Calculations on the aqueous conversion of [Co(C6H5O3)(H2O)4]⁺ (octahedral, quartet, ligand bound by 1 carbonyl O and 1 phenolic O) to [Co(C6H5O3)(H2O)3]⁺ (trigonal bipyramidal, quartet, ligand bound by 1 carbonyl O and 1 phenolic O) (balanced by liquid water; ligand, in any protonation state: maltolate) with ωB97M-V/SMD//B3LYP-D4 with no outer waters (remark: not checked against measurements) yield a Gibbs energy change under standard-state conditions at 25 °C of 11.5 kJ/mol.
With optB88-vdW//rev-vdW-DF2, we obtain for the reaction Ru(cod)(CO)3(g) + 1/9 (CH3)3CNH2(g) → Ru(s) + 59/18 CH3CCH(g) + 3/2 CO2(g) + 1/9 HCN(g) (cod: 1,5-cyclooctadiene) (remark: this method missed its lab check, putting depositions too far uphill) an electronic energy change of the reaction, ΔE of 4.96 eV, a ΔG_rxn (200 °C, each gas at 1 bar) of 1.50 eV, a ΔG_rxn (300 °C, each gas at 1 bar) of 0.85 eV and a ΔG_rxn (400 °C, each gas at 1 bar) of 0.20 eV.
Calculations on an isolated pair of neutral La and Bi atoms (lowest electronic state found, the interaction energy over the bare nuclei's repulsion) with scalar-relativistic r2SCAN (remark: not checked against measurements; r2SCAN's free La atom has a configuration that isn't the lowest in CCSD(T); lacks spin-orbit coupling, which matters here) yield a screening function φ(1.2 Å) of 0.00309, a screening function φ(1.3 Å) of 0.00231, a screening function φ(1.4 Å) of 0.00174, a screening function φ(1.5 Å) of 0.00131, a screening function φ(1.6 Å) of 0.000971 and a screening function φ(1.8 Å) of 0.000513.
With ωB97M-V//r2SCAN+rVV10, we obtain for the reaction MoO2Cl* + H2 → MoHOCl(OH)* on amorphous TiO2 with an OH density of 4.1 per nm², holding the product of O-H* + MoO2Cl2 → O-MoO2Cl* + HCl (A = 1.46 nm² per cell) (remark: not checked against measurements; one patch of a glass that a learned potential made; the precursor's own reaction is doubtful) a barrier height measured from the adsorbed state of 1.73 eV, a saddle-point energy relative to the isolated reactants of 1.67 eV and a reaction energy to the adsorbed products, relative to the separated reactants of -0.14 eV.
Calculations on the lithium–germanium neutral-atom pair in isolation (spin-polarized (unrestricted), lowest state found) with scalar-relativistic r2SCAN yield an excess of α over β electrons at an interatomic distance of 0.3 Å of 1, an excess of α over β electrons at an interatomic distance of 0.35 Å of 1, an excess of α over β electrons at an interatomic distance of 0.4 Å of 1, an excess of α over β electrons at an interatomic distance of 0.45 Å of 1, an excess of α over β electrons at an interatomic distance of 0.5 Å of 1 and an excess of α over β electrons at an interatomic distance of 0.6 Å of 1.
With ωB97M-V//ωB97X-D3(BJ), we obtain for the gas-phase reaction of Ru(CO)4 with Si2H6 giving the oxidative-addition product Ru(SiH3)2(CO)4 (remark: this method missed its lab check on activation energies) a ΔH‡ (298 K, singlet path, vs. separated reactants) of -17.2 kJ/mol.
With PBE0-D3(BJ), we obtain for gaseous La(NHMe)3 an electric dipole moment of 0.01 D, an ε_HOMO of -5.52 eV, a calculated ΔE_HOMO-LUMO of 4.56 eV, a zero-point vibrational energy of 412.3 kJ/mol, a standard molar entropy at 298 K of 462 J/(mol K) and a calculated harmonic wavenumber of the strongest IR absorption band of 3001 cm^-1.
With r²SCAN, we obtain for a Zn atom (bonded to 4 O; 3.94 Å from the defect) at an O vacancy (charge +2; the missing O was bonded to 1 Ga and 2 Zn; nearest metals Zn at 2.3 Å, Zn at 3.0 Å, Ga at 3.4 Å, Zn at 3.5 Å and Ga at 3.6 Å) in a-InGaZnO4 (remark: such values missed their lab check; a learned potential made the glass; includes a lasting rearrangement of the glass; the sign means little, as η is near 1) a ⁶⁷Zn C_Q of 24.1 MHz and a quadrupole asymmetry parameter η of 1.
Calculations on an N vacancy with added O near the interface of Si3N4 on Si(001) (0.1 Å into the Si from interface 1) with HSE06 (remark: one site in one model; this method missed its lab check) yield a Fermi contact coupling of 29Si at the atom carrying the most spin, charge state 0 of -237.9 MHz.
Calculations on the aqueous equilibrium [Cu(HO2)2(H2O)3] + HO2⁻ ⇌ [Cu(HO2)3(H2O)]⁻ + 2 H2O (ligand, in any protonation state: peroxide) with ωB97M-V/SMD//B3LYP-D4 with no outer waters (remark: this method missed its lab check; the method's mean absolute error on like measurements is 8.1 log units) yield a log K for binding at 25 °C of 9.7 and a Δ_rG⦵(25 °C) of -55.2 kJ/mol.
With transition-state theory on r2SCAN+rVV10, we obtain for a single Ru adatom on Mo(110) covered by one pseudomorphic Nb layer (remark: not checked against measurements; the added element's arrangement is assumed) a rate constant k_hop(25 °C) per path, easiest direction of 270 s⁻¹, a rate constant k_hop(100 °C) per path, easiest direction of 26000 s⁻¹, a rate constant k_hop(250 °C) per path, easiest direction of 4.7e+06 s⁻¹ and a rate constant k_hop(400 °C) per path, easiest direction of 8.3e+07 s⁻¹.
Calculations on Cl at the Rh(111)/TaN(0001) coincidence interface with N-terminated WC-type TaN (substitution at the most compressed Rh site, coverage one solute per 1.00 nm², 16 and 13 surface cells matched, relative rotation 13.9°, TaN strained 1.5% and 1.5%) with r²SCAN (remark: not checked against measurements; an idealized interface, with no sites tried inside the TaN) yield a segregation energy from substitutional solution in bulk rhodium (negative when the solute is bound) of -0.43 eV.
Calculations on the phosphorus–nickel neutral-atom pair in isolation (lowest state found, positive when the dipole vector (− to +) points toward Ni) with scalar-relativistic r2SCAN yield a μ(R = 0.2 Å) of 0.63 D, a μ(R = 0.25 Å) of -4.96 D, a μ(R = 0.3 Å) of -4.74 D, a μ(R = 0.35 Å) of -1.60 D, a μ(R = 0.4 Å) of -0.25 D and a μ(R = 0.45 Å) of 1.94 D.
Calculations on Ge replacing Ga in zinc blende GaP (No. 216) (+1 charge state, 1 × 10²⁰ defects per cm³, excluding phonon scattering by free carriers) with r2SCAN + T-matrix and Boltzmann transport (remark: this method missed its lab check on dopants that give free carriers; the defect's scattering is probably a little low) yield a mean phonon-defect scattering rate τ⁻¹ at a frequency of 0.5 THz of 0.00053 ns⁻¹, a mean phonon-defect scattering rate τ⁻¹ at a frequency of 1 THz of 0.0086 ns⁻¹, a mean phonon-defect scattering rate τ⁻¹ at a frequency of 1.5 THz of 0.046 ns⁻¹, a mean phonon-defect scattering rate τ⁻¹ at a frequency of 2 THz of 0.24 ns⁻¹ and a mean phonon-defect scattering rate τ⁻¹ at a frequency of 3 THz of 6.1 ns⁻¹.
Calculations on C on Si's site next to interstitial H in diamond cubic Si (Fd-3m) (charge 0, spin 1/2, about C3v symmetry, nucleus: Si with 1 H at 2.14 Å and 3 Si at 2.31 Å, with the most spin) with HSE06 yield a local spin population from Voronoi analysis of 0.444 electrons, a site-projected net spin of s character (PAW sphere) of 0.017 electrons, a p-orbital spin population in the atom's PAW sphere of 0.195 electrons and an integrated d spin density inside the atomic PAW sphere of -0.001 electrons.
Calculations on the product-side complex on the gas-phase ligand-exchange pathway from NbI5 + AlCl3 to NbClI4 + AlCl2I (singlet state) with r2SCAN-D4//ωB97X-D3(BJ) (remark: not checked against measurements) yield a ΔH(298 K) relative to separated reactants of -85.4 kJ/mol.
With LAK on r2SCAN geometries, we obtain for a Ga atom (bonded to 4 O; 3.03 Å from the defect) at interstitial H (charge +1; as a hydroxyl; nearest metals In at 2.6 Å, In at 2.7 Å, In at 2.7 Å, In at 3.0 Å and Ga at 3.0 Å) in amorphous ternary oxide containing indium and gallium in a mole ratio of 1 to 1 (remark: such values missed their lab check; a learned potential made the glass; includes a lasting rearrangement of the glass) a ⁷¹Ga quadrupolar coupling constant C_Q of 25.9 MHz.
With RPBE//r2SCAN+rVV10, we obtain for the reaction O(surface) + F2(g) → 2 F(surface) + 1/2 O2(g) on α-Al2O3(0001) (initially bare) after replacement of 0.7 O/nm² with 2 F per O (surface area of 1.37 nm² per cell) (remark: not checked against measurements) a mean reaction energy between zero coverage and this coverage of -5.44 eV.
Calculations on the reaction Cl* + H* → HCl(g) (recombinative desorption) at neighbouring atoms of two dimers in one row (Ge-Cl and Ge-H) on otherwise H-covered Si(001)-2×1, with its top two layers of Ge (A = 2.36 nm² per surface cell) with r2SCAN+rVV10 (remark: not checked against measurements) yield a ΔE to the non-interacting products (reaction energy) of 2.42 eV, a pre-desorption reaction energy (to adsorbed products) of 2.07 eV and an E_des (product) of 0.35 eV.
With rev-vdW-DF2 with spin-orbit coupling, we obtain for a bilayer of GaSe-type Ga2SSe (Se-Ga-Ga-S from the bottom) on H-MoTe2 in AbA BaaB stacking (site letters run upward, cations lowercase and anions uppercase, layers constrained to equal in-plane lattice constants) (remark: not checked against measurements) a valence-band maximum (VBM) at K vs. vacuum above the slab of -5.296 eV, a fraction of the VBM probability density in layer 1 from the bottom of 100 %, a fraction of the VBM probability density in layer 2 from the bottom of 0.00 %, a CBM energy at the K point referenced to the top-surface vacuum level of -4.447 eV, a wavefunction weight on layer 1 from the bottom at the conduction band edge E_c of 100 % and a wavefunction weight on layer 2 from the bottom at the conduction band edge E_c of 0.00 %.
Calculations on a free-standing 1.87 nm thick (111) film of CoAl (Pm-3m) (23 atomic layers, both faces Al-terminated, 300 K, current along [10-1]) with RPBE on rescaled PBEsol geometries (remark: not checked against measurements) yield a width-normalized ballistic conductance at ΔE_F = -0.2 eV of 11.7 G₀/nm, a width-normalized ballistic conductance at ΔE_F = -0.1 eV of 11.4 G₀/nm, a width-normalized ballistic conductance at ΔE_F = +0.1 eV of 11.1 G₀/nm and a width-normalized ballistic conductance at ΔE_F = +0.2 eV of 10.5 G₀/nm.
With HSE06 on r2SCAN geometries, we obtain for an In atom (bonded to 6 O; 3.80 Å from the defect) at an O vacancy holding one H (charge +1; as H on metal; the missing O was bonded to 2 In and 2 Zn; nearest metals Zn at 2.0 Å, In at 2.2 Å, In at 2.2 Å, Zn at 2.5 Å and Zn at 3.5 Å) in amorphous In-Ga-Zn-O (In:Ga:Zn = 2:1:1) (remark: such values missed their lab check, which had only other elements; a learned potential made the glass) a ¹¹⁵In C_Q of -98 MHz.
With ωB97M-V/C-PCM//B3LYP-D4, we obtain for the aqueous In(OH)F(H2O)-OIn(OH)2(H2O) + HF reaction (In–O cleavage, In2O3 cluster model) (3 additional explicit waters, etchant concentration 1 mol/L, via initial coordination of the entering group to the metal) (remark: this method missed its lab check; the metal has fewer neighbors than in many solids, so may react far more easily than its film; the metal may hold too few waters; ωB97M-V's barriers on metals are below measured ones; forms with a further bridge, which can be much lower, were left out) an activation free energy at 25 °C (largest rise from the reactants or any earlier minimum) of 51.3 kJ/mol and a log₁₀(k_TST/s⁻¹) per bond (25 °C, [etchant] = 1 M) of 3.8.
Calculations on the aqueous equilibrium [FeCl(H2O)5]²⁺ ⇌ [FeCl(OH)(H2O)4]⁺ + H⁺ with PBE0-D3(BJ)/SMD//B3LYP-D4 with no outer waters and a literature proton hydration energy (remark: the same calculation in ωB97M-V/SMD missed its lab check; the method's mean absolute error on like measurements is 4.1 log units) yield a pKa (25 °C) of -2.1.
With GGA-PBEsol, we obtain for a SrTiO3-based perovskite alloy with 1 La on the Sr sublattice and 1 Al on the Ti sublattice per 4 formula units (most stable configuration found, (001)-oriented film, -3% in-plane biaxial strain, P2 symmetry) (remark: not checked against measurements; for one orientation of the dopants) a calculated band gap of 2.1 eV.
Calculations on the surface reaction CH3CC(ads) + O(ads) → CH2CC(ads) + OH(ads) on Ni(111) with optB88-vdW//rev-vdW-DF2 (remark: the same calculation in rev-vdW-DF2 missed its lab check) yield a ΔE‡ from the separately adsorbed reactants of 1.24 eV.
Calculations on the gas-phase dissociation RuCpEt(CO) → RuCp(CO) + C2H5 with PBE0-D3(BJ)//ωB97X-D3(BJ) (remark: not checked against measurements) yield a D_0 of 2.92 eV.
Calculations on Ge replacing Si in beta-Si3N4 (No. 176) (charge -1, spin 1/2, about Cs symmetry, nucleus: N with 2 Si at 1.70 Å and 1 Ge at 1.88 Å, 1.88 Å from the atom with the most spin) with HSE06 (remark: this charge is never the stable one) yield a p-orbital spin population in the atom's PAW sphere of 0.014 electrons.
With r2SCAN ΔSCF on r2SCAN+rVV10 geometries, we obtain for a surface Ta atom (bonded to 5 N, and to N of the adsorbate; 0.6 Å below the adsorbate-free surface's top heavy atom) beside intact adsorbed SiMe3(NMe2) on TaN(100) (cubic, clean, distorted) (adsorbed at a surface density of 0.65 × 10¹⁴ per cm²) (remark: its lab check passed, but had no case like this; the thin slab distorts; the surface is metastable, as it has a lower form; the slab is probably too thin, so it may be 0.4 eV off; its calibration, in a metal, may not carry over; at best metastable, as a reacted form is lower) a Ta 4f7/2 binding energy (referenced to the Fermi level, calibrated to one measured line) of 24.03 eV.
With DD-r2SCAN, we obtain for a Zr vacancy in ordered Hf0.5Zr0.5O2 (No. 7) (spin state with total moment 1 μB for defect charge -3 and 0 μB for defect charge -4, metastable form of the defect at charge -4) (remark: one charge is never the lowest (negative U)) an offset ΔQ of the potential energy curve minima for charge states -3 and -4 of 3.33 amu^½ Å and a maximum ionic displacement between the -3 and -4 charge states of 0.26 Å.
Calculations on the gas-phase reaction SiH3(NMe2) + H2O → SiH2(NMe2)(OH) + H2 with transition-state theory on r2SCAN-D4//PBE0-D3(BJ) (remark: not checked against measurements; the barrier from the reactants' complex may be much higher) yield a log10 of the pseudo-first-order rate constant in s⁻¹ at 100 Pa of co-reactant and 200 °C of -10.4, a log10 of the pseudo-first-order rate constant in s⁻¹ at 100 Pa of co-reactant and 300 °C of -8.2 and a log10 of the pseudo-first-order rate constant in s⁻¹ at 100 Pa of co-reactant and 400 °C of -6.7.
With r2SCAN+rVV10, we obtain for a freestanding (111)-oriented HfO2 thin film 8 cation layers thick, cut from the ferroelectric orthorhombic Pca2_1 phase (polar c axis, 4 O replaced with F (2 F per O) on each face of a 45 Å² surface cell) (remark: not checked against measurements; includes the effect of the field from its faces' net charge) an excess stress per surface in the direction of the 7.11 Å cell edge (positive values tensile) of -0.76 N/m, an excess stress per surface transverse to the 7.11 Å cell edge (positive values tensile) of 0.69 N/m and a magnitude of the shear component of the excess stress per face along the 7.11 Å axis of 0.54 N/m.